First-principles data

When the Fe_Ga–Zn_Ga pair in beta-Ga2O3 (charge state +1, total spin 3/2, Ga sites with CN = 4 (avg. Ga–O 1.84 Å) and CN = 6 (avg. 2.00 Å), point group ≈ C1) is calculated with PBEsol on HSE06 geometries (remark: the ground state is unsure), the net spin on all the Fe atoms is 2.14 electrons, the net spin on all the Ga atoms is 0.03 electrons, the net spin on all the O atoms is 0.80 electrons and the net spin on all the Zn atoms is 0.02 electrons.

When Fe on Ga's site next to Ge on Ga's site in wurtzite GaN (P63mc) (charge +1, spin 5/2, about Cs symmetry) is calculated with DD-PBE0 on HSE06 geometries, the net spin on all the Fe atoms is 4.07 electrons, the net spin on all the Ga atoms is 0.11 electrons, the net spin on all the Ge atoms is 0.01 electrons and the net spin on all the N atoms is 0.81 electrons.